Simulation summary

PBE gives neutral antisite Sn on the Si sublattice (next to 2 Ge, 1 Si and 1 Sn) in SnSi2Ge3 (space group Cm) (36-site supercell, all Δμ = 0 relative to the elemental phases) a formation energy E_f of 0.24 eV.
LDA predicts that PdTiMoS6 (space group Cm) has an electronic DOS in a window of about ±0.4 eV centered on the Fermi energy of 0.246 states/eV per atom.
PET-MAD-S 1.6 (machine-learned potential) gives a neutral Ti monovacancy in Ti3Co3GeSi2 (space group P31m) (27-site supercell, all Δμ = 0 relative to the elemental phases) a formation energy E_f of 3.09 eV.
PBE predicts that Sr4HfZrO8 (space group P2/m) has a m_e* of 0.62 m₀.
PBE gives a neutral Pd monovacancy in LiPd2Sn (space group Fm-3m) (supercell of 32 atoms) an electronic DOS in a window of about ±0.4 eV centered on the Fermi energy of 0.394 states/eV per atom.
r2SCAN gives the (110) surface of RbNaF2 (space group P4/mmm) (7.9 Å film) a γ_surf of 0.05 J/m2.
SevenNet-l3i5+D3(BJ) (machine-learned potential) predicts that substitutional P on the S site (site 4 of 4) in aktashite (Cu6Hg3As4S12) (1 in every 12 substituted) has a substitutional energy of 0.82 eV.
PBEsol predicts that substitutional Ba on the Na site (11-fold site) in Na5Cd2As3 (space group I4/mmm) (20% Ba-doped) has an electronic DOS in a window of about ±0.4 eV centered on the Fermi energy of 0.267 states/eV per atom.
LDA gives the (11-20) surface of BAlAsSb (space group P3m1) (3.8 Å film) (remark: doubtful: it includes the strain energy of another functional's geometry) a γ_surf of 0.28 J/m2.
r2SCAN gives HfWO5 (space group Pm) (remark: doubtful: the average over energy may be far from the value at the Fermi level itself, and can even change the other way) an electronic DOS in a window of about ±0.4 eV centered on the Fermi energy of 0.016 states/eV per atom.
PBE predicts that CoNiAl2 (space group P4/mmm) has a net spin moment of 0.15 μB per atom.
PBEsol predicts that Hf3As2S3 (space group P-62m) has a formation energy from the elements of -1.15 eV atom⁻¹.
LDA gives MgSiP2(10-10) surface (space group R-3m) (7.1 Å thick) (remark: doubtful) an electronic DOS in a window of about ±0.2 eV centered on the Fermi energy of 0.309 states/eV per atom.
PBEsol gives Cs5ClBr4 (space group I4/m) a m_e* of 0.37 m₀.
r2SCAN predicts that the (110) surface of MoB (space group I41/amd) (6.5 Å film) (remark: doubtful: it includes the strain energy of another functional's geometry) has a γ_surf of 2.70 J/m2.
SevenNet-0 (machine-learned potential) predicts that Zn2SO (space group P-4m2) has a mean atomic volume of 15.9 Å^3/atom.
vdW-DF-cx gives neutral antisite Ga on the Al sublattice (site 1 of 2) in GaAlP2 (space group R3m) (-2.4% equibiaxial strain in (0001) ∥ cubic {111}, supercell size: 32 atoms, pure elemental reservoirs) (remark: doubtful: it includes the strain energy of another functional's geometry) a formation energy E_f of 0.45 eV.
PET-OMat-S+D3(BJ) (machine-learned potential) gives Zn2PBr (space group P3m1) a mean atomic volume of 23.4 Å^3/atom.
HSE06@PBE predicts that an ultrathin sheet of AgBiCl4 has a theoretical bandgap of 3.13 eV.
r2SCAN gives the neutral N interstitial in rhombohedral MoB2 (supercell of 24 atoms) an electronic DOS in a window of about ±0.4 eV centered on the Fermi energy of 0.208 states/eV per atom.
PBE gives substitutional Ge on the Al site (site 2 of 3) in Ga4Al3As7 (space group Cm) (1 in every 6 substituted) (remark: doubtful) a substitutional energy of 1.49 eV.
PBE+D3 gives Si6C3Sn2Ge (space group Cm) (remark: doubtful: it includes the strain energy of another functional's geometry) a formation energy from the elements of 0.36 eV atom⁻¹.
r2SCAN predicts that thortveitite-type Sc2Si2O7(110) surface (5.1 Å thick) (remark: doubtful: it includes the strain energy of another functional's geometry) has a γ_surf of 1.13 J/m2.
PBEsol gives an ultrathin sheet of HfTaSe4 (remark: doubtful) an electronic DOS in a window of about ±0.4 eV centered on the Fermi energy of 0.395 states/eV per atom.
PBEsol predicts that B82-Zr2Al (space group P63/mmc) has a mean atomic volume of 19.9 Å^3/atom.
PBE gives substitutional Si on the Ga site (site 2 of 2) in InGa2N3 (space group P3m1) (1 in every 8 substituted) a theoretical largest spacing between adjacent energy levels near the Fermi level of 0.623 eV and a theoretical HOMO-LUMO energy gap ΔE_HL of 0.000 eV.
SevenNet-l3i5 (machine-learned potential) predicts that LaLuO3(11-20) surface (space group P3m1) (7.5 Å thick) has a γ_surf of 0.88 J/m2.
PBEsol gives In6AlGaN8 (space group Cm) (remark: doubtful: the gap is so narrow that the bands may be inverted) a m_e* of 0.04 m₀.
MACE-MPA-0 (machine-learned potential) gives fcc Ir(001) surface (13.4 Å thick) a γ_surf of 2.85 J/m2.
PBEsol predicts that the (10-10) surface of LiAuF6 (space group R-3) (5.8 Å film) has a VBM depth below vacuum of 8.28 eV.
LDA gives a neutral Cd-on-S antisite in Lu2CdS4 (space group Fd-3m) (28-atom cell, from the pure elements) a formation energy E_f of 4.54 eV.
MACE-MPA-0 (machine-learned potential) gives WFeGa2Ge2 (space group P-4m2) a mean atomic volume of 15.6 Å^3/atom.